We ran HSE06 on r²SCAN geometries on an O atom (bonded to 1 Ga and 3 Zn; 3.94 Å from the defect) at interstitial H (charge -1; as H on metal; nearest metals Zn at 1.6 Å, Zn at 1.9 Å, Zn at 2.6 Å, Zn at 2.8 Å and Zn at 2.9 Å) in amorphous In-Ga-Zn oxide (In:Ga:Zn = 1:1:4) (remark: such values missed their lab check; a learned potential made the glass; usually not the lowest form at this charge; includes a lasting rearrangement of the glass) and found that its nuclear quadrupole coupling constant C_Q of ¹⁷O is 2.48 MHz. We ran r²SCAN-D4//PBE0-D3(BJ) on the gas-phase reaction AlCl2(NH2) → AlCl(NH2) + Cl (remark: not checked against measurements) and found that its bond-breaking enthalpy at 298 K is 487.2 kJ/mol. When Sn(Ge) in rhombohedral GeTe is calculated with hybrid DFT (HSE06) (remark: this method missed its lab check), the only stable charge state q is 0.00 e. We ran r²SCAN+rVV10//rev-vdW-DF2 on the ALD surface step MoBr4* + Zn* → MoBr3* + ZnBr* on Mo(110) with 14.3 nm⁻² of preadsorbed Zn (periodic surface cell of 1.12 square nanometres) (remark: the same calculation in rev-vdW-DF2 missed its lab check on clean surfaces' barriers; the barrier may be too low, as DFT didn't follow the whole path; DFT didn't follow the whole path) and found that its barrier height from the separately adsorbed reactants is 0.49 eV. When hexagonal wurtzite ZnO containing magnesium on 50% of cation sites, arranged as whole columns along [0001] (free of stress, Zn24Mg24O48 per cell, coherent 180° polarization switching through the hexagonal layered form) is calculated with HSE06 on r²SCAN+rVV10 geometries, the calculated VBM–CBM gap (at the transition state) is 3.7 eV. When one Ti atom on a substrate-free 1T-PtS2 single layer with an isolated S vacancy in the upper atomic plane of S (TS for passing through the sheet) is calculated with r²SCAN+rVV10 (remark: the top is a crossing of two electronic states), the z − z_mid, with z_mid the mid-plane of the sheet is -1.95 Å, the Ti Bader charge is 1.49 e, the d_min(Ti–S) is 2.26 Å, the d_min(Ti–Pt) is 2.74 Å and the deformation energy of the sheet is 1.66 eV. We ran scalar-relativistic r²SCAN on an isolated pair of neutral Zn and Pt atoms (lowest electronic state found, spin-unrestricted) and found that its expectation value of the total spin-squared operator S² at r = 1.4 Å is 0.00, its expectation value of the total spin-squared operator S² at r = 1.5 Å is 0.00, its expectation value of the total spin-squared operator S² at r = 1.6 Å is 0.00, its expectation value of the total spin-squared operator S² at r = 1.8 Å is 0.00, its expectation value of the total spin-squared operator S² at r = 2 Å is 0.00 and its expectation value of the total spin-squared operator S² at r = 2.2 Å is 0.40. We ran PBE0-D3(BJ)//ωB97X-D3(BJ) on the gas-phase dissociative electron attachment e⁻ + SiF2(SMe) → SiF2⁻ + SMe (remark: not checked against measurements) and found that its thermodynamic threshold energy at 0 K is 1.35 eV.